Simulation summary

Task: estimate the PBEsol result for Ti3Ru4Pt2Al3 (P-3m1).
Answer: atomic volume 14.0 Å^3/atom